Calculated properties

| Crystal | Space group | Theory | Calculated band gap [eV] |
|---|---|---|---|
| Ba<sub>2</sub>IrAuN | P4/mmm | HLE17 | 0.00 |